Computed values

Ni2Zr2Ge3 (Cmcm) by LDA -> average DOS within approximately ±0.4 eV of the Fermi level 0.495 states/eV per atom